formula & space group & case & functional & remark & result \\
\hline
Cu2MgSiS4 & Pmn21 & - & HSE06 & - & BTE-calculated a-axis lattice thermal conductivity κL at room temperature at the HSE06 level 4.70 W/mK; κ_lat along the b axis at room temperature from the phonon Boltzmann equation in HSE06 3.70 W/mK; lattice thermal conductivity along the c axis at room temperature (BTE, HSE06) 4.47 W/mK; phonon mean free path at 50% cumulative lattice thermal conductivity at room temperature (BTE, HSE06) 123.1 nm; orientation-averaged phonon thermal conductivity at room temperature excluding phonon-isotope scattering (BTE with the HSE06 hybrid functional) 4.31 W/mK; HSE06-BTE ratio of four-phonon to total scattering for heat-conducting modes at room temperature 13.2 % \\
Zr3TiGe4O12 & Pm & - & HSE06 & - & high-frequency dielectric constant 4.61; frequency of the lowest-lying optic mode at the zone centre 80 cm-1; frequency of the highest optical mode at the Γ point (LO–TO splitting included) 786 cm-1 \\
spinel zinc thioaluminate & - & - & r2SCAN & - & shear modulus μ 51 GPa; Young's modulus of elasticity 129 GPa \\
CuIn3Sb2Te2 & P-4m2 & carriers: electrons & HSE06 & - & effective mass m* of electrons along the axis of smallest mass from the HSE06 hybrid functional 0.05 m₀; HSE06 conduction-band effective mass in the heavy-mass direction 0.05 m₀; assured electron DOS mass mde calculated with the HSE06 hybrid functional 0.04 m₀; HSE06 Fermi surface complexity factor for electrons 0.8; assured HSE06 conduction-band complexity factor 0.8; min[E_CB2(k) − E_CB1(k)] for k near the CBM (HSE06) 1.39 eV \\
hexagonal Al5Co2 & P63/mmc, No. 194 & - & r2SCAN & - & bulk modulus 139 GPa \\
Er2GeSi2 & Immm & - & r2SCAN & - & ΔEf -0.73 eV per atom \\
YPtAs & P63/mmc & - & r2SCAN, intrinsic part, bands filled at 300 K & - & r2SCAN spin Hall conductivity with spin polarization parallel to the spin current 16 ħ/e S/cm; spin-Hall conductivity (SHC) at the r²SCAN level 113 ħ/e S/cm \\
orthorhombic BiCaLi & Pnma, No. 62 & - & G₀W₀@r2SCAN, with spin-orbit coupling where it matters, averaged at 300 K, over all directions & - & avg. mh* at the G0W0 level 0.202 m₀ \\
cubic Al2Ni & Fm-3m, No. 225 & - & r2SCAN & - & ρ_calc 4.17 g cm⁻³; energy relative to competing phases 89 meV/atom; atomization energy per atom 4.39 eV per atom; DOS(EF) 0.42 per eV per atom \\
hexagonal NaK2As & P63/mmc, No. 194 & gap: G0W0, wavelength: 589, thickness: 500 & r2SCAN with spin-orbit coupling, by independent particles and with the shift to G0W0's gap & - & polarization anisotropy of the absorption onset with spin-orbit coupling 0.23 eV; optical absorption coefficient at 589 nm including spin-orbit coupling 8.89 per μm; maximum theoretical photovoltaic efficiency of a 500 nm thick absorber layer including spin-orbit coupling 26.0 %; IPA optical dielectric constant including spin-orbit interaction 5.92 \\
orthorhombic HgLiI3 & Cmc21, No. 36 & - & HSE06 & - & theoretical band-gap energy 2.71 eV \\
monoclinic SnLi2Se3 & Cc, No. 9 & - & HSE06 & - & theoretical smallest valence-to-conduction band separation at the same k-point 2.17 eV \\
orthorhombic MgGe2O5 & Cmcm, No. 63 & - & HSE06 & - & theoretical smallest valence-to-conduction band separation at the same k-point 4.57 eV; theoretical SOC-corrected band gap 4.44 eV; ρ_calc 4.92 g cm⁻³; energy relative to competing phases 83 meV/atom \\
Sr2Rh2Cu15 & R-3m & (11-20) surface & r2SCAN & - & surface energy 1.35 J m⁻² \\
V & Im-3m & - & r2SCAN, with independent particles & - & film extinction coefficient at 193 nm 2.14; film refractive index at 193 nm 0.58 \\
tetragonal AgErS2 & I41md, No. 109 & - & HSE06+D3 & 4f levels left out & theoretical smallest valence-to-conduction band separation at the same k-point 3.35 eV \\